Calculated properties

An isolated sheet of ordered GaSe<sub>0.5</sub>S<sub>0.5</sub> in P-3m1, trigonal (2 layers) was studied in r²SCAN+D3(BJ), where its ionization energy equals 6.02 eV.

Within optB86b-vdW, Br substituting for Se (next to 3 Pt) in Pt3NiSe8 in R-3m (1 in 32) is found to have a density of states within about 0.4 eV of the Fermi energy of 0.294 states/eV per atom.

Within PBEsol0, P substituting for N (next to 3 Ga and 3 In) in Sc3In2GaN6 in P-3m1 (1 in 18) is found to have a theoretical largest spacing between adjacent energy levels near the Fermi level of 2.111 eV and a theoretical highest occupied to lowest unoccupied eigenvalue gap of 2.111 eV.

Within DFT-r2SCAN, the V<sub>Ca</sub><sup>×</sup> defect in Ca<sub>2</sub>PdIn intermetallic in P4/mmm, tetragonal (32-atom cell) is found to have a density of states within about 0.4 eV of the Fermi energy of 0.442 states/eV per atom.

Within DFT-r2SCAN, the Si<sub>Se</sub><sup>×</sup> defect (site 2 of 2) in Y<sub>4</sub>SiSe<sub>3</sub> in I4/mmm, tetragonal (32-atom cell) is found to have an average nearest-neighbor outward relaxation at the defect site of -0.079 Å and a maximum host-atom displacement of 0.089 Å.

A (11-20) slab of Zr<sub>2</sub>O (zirconium oxide) in P-3m1, trigonal (8.2 Å film) was studied in DFT-r2SCAN, where its average nearest-neighbor distance equals 2.173 Å, its vertical distance between the film's topmost and bottommost nuclei equals 6.430 Å and its minimum distance between any two atoms equals 2.119 Å.

Within DFT-HSE06, N substituting for Te in rock-salt SnTe in Fm-3m (1 in 16) is found to have a theoretical largest spacing between adjacent energy levels near the Fermi level of 0.261 eV and a theoretical highest occupied to lowest unoccupied eigenvalue gap of 0.000 eV. Experimentally, undoped SnTe (Fm-3m) has a band gap of 0.18 eV.

The (110) surface of MgMnAu2 in P4/mmm (11.3 Å film) was studied in DFT-r2SCAN, where its vacuum work function equals 4.26 eV.

Within MACE-MPA-0 (machine-learned potential), RbLi2YCl6 in R-3 is found to have a formation enthalpy of -2.17 eV per atom.

MgCd4S3Se2 in P1 was studied in AM05, where its theoretical largest spacing between adjacent energy levels near the Fermi level equals 0.969 eV and its theoretical highest occupied to lowest unoccupied eigenvalue gap equals 0.969 eV.

Within MN12-SX, a neutral Se vacancy (6-fold site) in Sb6Se4Te5 in P-1 (30-atom cell) is found to have a theoretical largest spacing between adjacent energy levels near the Fermi level of 0.625 eV and a theoretical highest occupied to lowest unoccupied eigenvalue gap of 0.625 eV.

The (001) surface of CaZnP in C2/m (12.5 Å film) was studied in PET-MAD-S 1.6 (machine-learned potential), where its E<sub>surf</sub> equals 0.56 J/m².